compound	symmetry	system	functional	result
HSeY	P4/nmm	no spin	r2SCAN+rVV10	ΔE$_f$ -1.59 eV/atom
(01$\bar{1}$2) Ba$_3$O$_9$Y$_4$ surface	R3	another cut	r²SCAN	surface energy 0.94 J m-2
(0 0 1) Br$_6$ClHf$_2$ surface	P$\bar{1}$	against: TiO2	band alignment (HSE06, as a correction to r2SCAN+rVV10)	ΔE$_c$ vs rutile TiO$_2$ (HSE06, most stable face) 1.02 eV; VBO relative to rutile TiO$_2$ (HSE06, positive for a VBM below that of the rutile) -3.21 eV; HSE06 barrier height min(Φ$_e$, Φ$_h$) from TiO$_2$ (rutile) -3.21 eV
As$_2$O$_{29}$Th$_{16}$	I$\bar{4}$2m	-	r²SCAN	crystal density 9.56 g/cm³; energy relative to the most stable decomposition products 153 meV atom⁻¹; cohesive energy per atom 7.74 eV/atom